We ran r2SCAN meta-GGA on orthorhombic La3Zn2Sn2 in Immm and found that its heat of formation is -0.73 eV/atom.
We ran rVV10 on monoclinic Sn3S4Se2 in Cm and found that its bulk modulus K is 36 GPa.
We ran vdW-DF-cx on tetragonal CrN in I4/mmm and found that its calculated energy band gap is 0.00 eV.
When monoclinic SnGe2S6 in C2/c is calculated with HSE12, the calculated min. direct gap is 3.376 eV.
We ran PET-OMat-S (machine-learned potential) on cubic IrGe2 in Fm-3m and found that its Hill-averaged shear modulus GH is 8.88 GPa, its E_VRH is 26.10 GPa, its elastic stiffness c11 is 161.4 GPa, its elastic stiffness c12 is 138.6 GPa, its elastic stiffness c44 is 7.51 GPa and its Poisson's ratio (Hill) is 0.470.
When tetragonal Sc2GaAlN4 in P4/mmm (at a pressure of 3 GPa) is calculated with WC, the calculated min. direct gap is 0.690 eV.
We ran DFT (PBEsol) on hexagonal Sc3CoAl3Ge2 in P-62m (+1% biaxial strain parallel to (10-10)) (remark: without LO-TO splitting) and found that its highest optical phonon frequency at Γ is 385 cm^-1.
When tetragonal MgSc2CSn in P4/mmm is calculated with HISS, the calculated energy band gap is 0.00 eV.
When cubic CaZrF6 in Fm-3m (+1.6% biaxial strain in the (001) plane) is calculated with MACE-MPA-0 (machine-learned potential), the mean atomic volume is 20.8 Å3/atom.
We ran BEEF-vdW on rhombohedral CdGe2As2 in R-3m and found that its heat of formation is 0.05 eV/atom.
We ran PET-OMat-S (machine-learned potential) on rhombohedral In2Al3As5 in R3m and found that its bulk modulus K is 58 GPa.
When tetragonal Pb5S4Te in I-4m2 is calculated with SCAN+rVV10, the conduction-band effective mass is 0.66 m_0.
We ran PET-OMat-S (machine-learned potential) on ScVO4 in P2/c and found that its lowest ω_opt(Γ) (< 0 if imaginary) is 82.45 cm^-1.
We ran SCAN+rVV10 on B1 MgSe (-2.25% uniaxial strain parallel to [111]) and found that its calculated energy band gap is 2.25 eV. In the lab, unstrained MgSe (zinc blende, F-43m) shows a band gap of 4.05 eV (300 K).
When cubic Cs2SrCdCl6 in Fm-3m (+0.8% biaxial strain parallel to (110)) is calculated with DFT (PBEsol), the strain energy Es is 0.531 meV atom⁻¹ and the average of the two in-plane principal stresses (tension taken as positive) is 0.331 GPa.
We ran GAM on tetragonal In5P2AsSb2 in I-4m2 and found that its Hill-averaged shear modulus GH is 24.77 GPa, its E_VRH is 61.67 GPa, its elastic stiffness c11 is 77.18 GPa, its elastic stiffness c12 is 15.65 GPa, its elastic stiffness c13 is 28.58 GPa and its elastic stiffness c33 is 62.67 GPa.